Calculated properties

Task: estimate the r2SCAN result for Pd16B3 (space group No. 15).
Answer: modulus of elasticity in shear 44 GPa and Young's modulus 123 GPa

Task: estimate the r2SCAN result for AcAs (space group No. 225).
Answer: modulus of elasticity in shear 41 GPa and Young's modulus 101 GPa

Q: What does r2SCAN give for Ta4Ag3Al4C2 (space group Pm)?
A: The modulus of elasticity in shear is 76 GPa and the Young's modulus is 196 GPa.

Q: What does r2SCAN give for LaTh2Sc (space group No. 123)?
A: The modulus of elasticity in shear is 26 GPa and the Young's modulus is 67 GPa.

Task: estimate the r2SCAN+U result for Fe11O12 (space group No. 2).
Answer: modulus of elasticity in shear 68 GPa and Young's modulus 180 GPa

Q: What does r2SCAN give for HgBe4Te5 (space group No. 5)?
A: The modulus of elasticity in shear is 34 GPa and the Young's modulus is 84 GPa.

Q: What does r2SCAN give for AlZr2SiTe2 (space group No. 115)?
A: The modulus of elasticity in shear is 61 GPa and the Young's modulus is 149 GPa.

Q: What does r2SCAN+rVV10 give for Pb2Hf2Ge11O30 (space group P-31m)?
A: The modulus of elasticity in shear is 120 GPa and the Young's modulus is 307 GPa.